Compound  Space group  Functional  Electron effective mass for density of states calculations [m₀]  Effective density of states at the conduction band edge at 300 K [cm^-3]  Energy of the next conduction band above the lowest one [eV]  Hole effective mass [m₀]  Hole density-of-states effective mass [m₀]  N_v at 300 K [cm^-3]
K3TlSc2O6  C2/m  r2SCAN  0.66  1.3e+19  2.37  3.7  10  8.3e+20